| Formula | Case | Theory | Remark | Average magnitude of the ⁶⁷Zn quadrupole coupling constant C_Q over all Zn atoms [MHz] | Average absolute ⁶⁷Zn NQCC (C_Q) across the 21 sites bonded to 4 O atoms [MHz] | Average absolute ⁶⁷Zn NQCC (C_Q) across the 3 sites bonded to 5 O atoms [MHz] |
|---|---|---|---|---|---|---|
| non-crystalline InGaZnO4 formed by cooling at 3 kelvin per picosecond | 24 Zn atoms, defect-free, quenched sample 7 | r²SCAN with semicore states | such values missed their lab check; a learned potential made the glass | 21.9 | 22.8 | 15.6 |